When a Zn atom (bonded to 2 C, and to 2 Si and 2 Ti of the surface) of intact adsorbed ZnMe2 on pristine (001) facet of C54-type TiSi2 (adsorbed at an areal density of 0.64/nm²) is calculated with PBEsol ΔSCF on r2SCAN+rVV10 geometries (remark: its lab check passed, but had no case like this; the thin slab distorts; the surface is metastable, as it has a lower form; its calibration, in a metal, may not carry over), the Zn 2p3/2 binding energy (referenced to the Fermi level, calibrated to one measured line) is 1021.58 eV.
When a surface Zn atom (bonded to 4 O; 1.3 Å below the adsorbate-free surface's top heavy atom; Zn-O 1.97 to 2.08 Å; one of 2 alike) beside reacted SiH4 (split into SiH3 (on O) and H (on Zn)) on (0001)-oriented wurtzite-phase ZnO, surface-hydroxylated to 5.6 bridging OH groups/nm² (adsorbed at an areal density of 0.92/nm²) is calculated with PBEsol ΔSCF on r2SCAN+rVV10 geometries (remark: its lab check passed, but had no case like this; the slab has an unscreened polarization field; the slab's own field lowers the top's lines by roughly 0.2 eV against the substrate's; its calibration, in a metal, may not carry over; other products may be lower), the Zn 2p3/2 core-level binding energy (CLBE, from the surface's pre-adsorption vacuum level, aligned to one measured peak) is 1024.62 eV.
When a Zn atom (in C2H5Zn; bonded to C, and to 3 Ta of the surface) of reacted ZnEt2 (split into C2H5Zn (on Ta) and C2H5 (on Ta)) on bare Ta(110) slab (adsorbed at an areal density of 0.81/nm²) is calculated with r2SCAN ΔSCF on r2SCAN+rVV10 geometries (remark: its lab check passed, but had no case like this; its calibration, in a metal, may not carry over; other products may be lower), the Zn 2p3/2 binding energy (referenced to the Fermi level, calibrated to one measured line) is 1021.09 eV.
We ran HSE06 ΔSCF on r2SCAN+rVV10 geometries on a Zn atom (in C2H5Zn; bonded to C, and to Ge of the surface) of reacted ZnEt2 (split into C2H5Zn (on Ge) and C2H5 (on Si)) on clean Si0.5Ge0.5(100)-p(2×2) with buckled dimers (adsorbed at an areal density of 0.82/nm²) (remark: its lab check passed, but had no case like this; one random arrangement of the alloy; its calibration, in a metal, may not carry over; other products may be lower) and found that its Zn 2p3/2 core-level binding energy (CLBE, from the surface's pre-adsorption vacuum level, aligned to one measured peak) is 1027.49 eV.
When a Zn atom (in HOZn; bonded to O, and to 2 O of the surface) of the adsorbed product of the step O-ZnEt* + H2O → O-Zn(OH)* + C2H6 (earlier: ZnEt2 binds at O-H and loses Et as C2H6) on hydroxylated rutile-phase SnO2(110) with 4.7 on-top OH and 4.7 bridging OH per square nanometre (adsorbed at an areal density of 0.78/nm²) is calculated with PBEsol ΔSCF on r2SCAN+rVV10 geometries (remark: its lab check passed, but had no case like this; its calibration, in a metal, may not carry over; the product may have lower forms), the Zn 2p3/2 core-level binding energy (CLBE, from the surface's pre-adsorption vacuum level, aligned to one measured peak) is 1027.32 eV.